DFT results

Crystal; Symmetry; Case; Functional; Calculated band gap [eV]
V₆Mo; R3̄; (112̄0) face, 5.6 Å thick layer; HSE06 hybrid DFT; 0.00